Simulation summary

Formula  Space group  Case  expt.  Theory  Remark  Surface energy [J/m2]
Mo6ZnSi  Pm-3  (100) surface  -  r²SCAN  -  2.93
(201)-oriented Mg4Te3Se surface  P-4m2  -  -  r²SCAN  -  0.49
(11-22)-oriented V5Si3N surface  P63/mcm  -  -  r²SCAN  -  2.26
(131)-oriented LiAgF3 surface  Cmmm  -  -  r²SCAN  may be polar  0.44
YPaO4  I41/amd  (111) surface  -  r²SCAN  -  1.13
(30-32)-oriented Mg2Sn surface  P-62m  -  -  r²SCAN  -  0.60
(112)-oriented BaSr2AlO4F surface  I4/mcm  -  -  r²SCAN  -  1.04
(01-12)-oriented Hf2Co17 surface  R-3m  -  -  r²SCAN  -  2.46
Ba3V2O8  R-3m  (0001) surface  -  r2SCAN+rVV10  -  0.71
(100)-oriented RbAuO2 surface  Cmcm  -  -  r²SCAN  -  0.23
(210)-oriented HfMnGe surface  Pnma  -  -  r²SCAN  -  1.68
(110)-oriented CaCu3Ni4O12 surface  Im-3  -  -  r²SCAN  -  1.26
(10-1)-oriented double perovskite La2MgTiO6 surface  -  -  -  r²SCAN  -  1.32
Sr4SeS3  C2/m  (31-1) surface  -  r²SCAN  -  0.44
(110)-oriented Mn3Co4Al surface  I4/mmm  -  -  r²SCAN  -  2.24
(11-23)-oriented Zn3Al2S6 surface  R3  -  -  r²SCAN  -  0.63
(110)-oriented VW3 surface  Fm-3m  -  -  r²SCAN  -  3.44
Ag6MnF12  R-3  (01-12) surface  -  r²SCAN  -  0.34
(01-15)-oriented Hf3ZrC2 surface  R-3m  -  -  r²SCAN  -  2.07
(100)-oriented Ag2InGaTe4 surface  I-4  -  -  r2SCAN+rVV10  perhaps lowered by a distortion  0.61
(221)-oriented Mo2MnB2 surface  P4/mbm  -  -  r²SCAN  -  3.27
(105)-oriented Th3Bi2N2 surface  I4/mmm  -  -  r²SCAN  -  0.73
(101)-oriented CaPtSi3 surface  I4mm  -  -  r²SCAN  -  1.08
(114)-oriented TiMn2Ga5 surface  I4/mmm  -  -  r²SCAN  -  1.06
CaCr2Se4  P2/m  (111) surface  -  r²SCAN  -  0.46
NaScS2  R-3m  (10-17) surface  -  r²SCAN  -  0.56
(110)-oriented As16S17 surface  P2  -  -  r2SCAN+rVV10  -  0.14
(100)-oriented Nb4FeP surface  P4/mcc  -  -  r²SCAN  -  2.15
Ho3ScO6  R-3  (0001) surface  -  r2SCAN+rVV10  perhaps lowered by a distortion  1.67
(100)-oriented CaFe2O4-type BaLa2O4 surface  -  -  -  r²SCAN  -  0.79
(110)-oriented 3C-SiC surface  -  -  SiC (phase not stated): mean surface energy 2.8 J/m² (ceramic)  r²SCAN  -  3.19
(11-1)-oriented K2AgF4 surface  P21/c  -  -  r²SCAN  -  0.27